r2SCAN-D4//ωB97X-D3(BJ) run on the gas-phase ion-pair formation e⁻ + WHEt5 → WEt5⁺ + H⁻ + e⁻ (remark: not checked against measurements) finished: thermochemical threshold energy at 0 K = 7.30 eV
DFT (r2SCAN) run on amorphous gallium-zinc oxide (2:1 Ga:Zn), O atom (bonded to 3 Ga; 2.96 Å from the defect) at an O vacancy (charge 0; the missing O was bonded to 2 Ga and 1 Zn; nearest metals Ga at 1.7 Å, Zn at 1.7 Å, Ga at 2.4 Å, Ga at 3.2 Å and Ga at 3.5 Å) (remark: not checked against measurements; a learned potential made the glass; with the core hole its sign may differ) finished: initial-state O 1s binding-energy shift (relative to its element's mean in the defect-free film) = -0.20 eV, initial-state O 1s binding-energy shift (relative to the same atom without the defect) = -0.19 eV
r2SCAN+rVV10 run on bare C54-TiSi2(001), Cl atom (in Cl3W; bonded to W, and to Ti of the surface; one of 2 alike) of reacted WCl6 (split into Cl3W (on Si and Ti) and 3 × Cl (on Ti)), coverage 0.64 per nm² (remark: the thin slab distorts; the surface is metastable, as it has a lower form; other products may be lower) finished: bond length Cl-W = 2.40 Å, bond length Cl-Ti (to the surface) = 2.38 Å, height above the adsorbate-free surface's top heavy atom = 2.4 Å
PBEsol on rescaled r2SCAN geometries run on TaN (space group P-6m2), suspended (0001)-oriented film, 1.3 nm in thickness,, 9 atomic layers, both faces Ta-terminated, with 6.7 O atoms/nm² adsorbed in an ordered layer on the top face, 300 K, current along [11-20] (remark: not checked against measurements; a slightly lower magnetic state may exist; for the clean film: functionals differ widely on its moments) finished: ratio to the clean film's ballistic conductance (along the same crystal direction) = 0.928